Q: What does GGA-PBE give for anti-K2NiF4-type OSb2Sr4?
A: The elastic constant C13 is 22.22 GPa, the elastic constant C33 is 72.33 GPa, the elastic constant C44 is 24.00 GPa, the Poisson's ratio (Hill average) is 0.226, the longitudinal speed of sound in a polycrystal is 4.104 km/s and the transverse speed of sound in a polycrystal is 2.442 km/s.

Task: estimate the PW91 result for tetragonal intermetallic YPtGa3 (I-4m2).
Answer: density of states within about 0.2 eV of the Fermi level 0.423 states/eV per atom

Task: estimate the LDA (VWN) result for trigonal indium telluride In2Te3 (P3m1).
Answer: density of states within about 0.2 eV of the Fermi level 0.380 states/eV per atom

Q: What does HSE06@PBE give for Cs4NaLiSb2Cl12 (I4/mmm)?
A: The theoretical band gap is 1.72 eV.